Calculated properties

With r2SCAN+rVV10, we obtain for triclinic C₁₆H₁₇NO₆ (No. 2) a nearest neighbours (C–H) of 1.08 Å, a nearest neighbours (C–O) of 1.21 Å, a nearest neighbours (O–N) of 1.23 Å and a nearest neighbours (C–C) of 1.33 Å.